| crystal | system | method | remark | r(C–Si) within the adsorbate [Å] | r(Si–H) within the adsorbate [Å] |
|---|---|---|---|---|---|
| SiH(CH3)3 adsorbed on Ir(111) precovered with 7.8 Cl per nm² | 1.03 nm² cell | rev-vdW-DF2 | the search may have missed a lower arrangement of the layer | 1.88 | 1.50 |
| SiH(CH3)3 adsorbed on Mo(110) precovered with 4.5 N(CH3)2 per nm² | 1.12 nm² cell | rev-vdW-DF2 | - | 1.88 | 1.50 |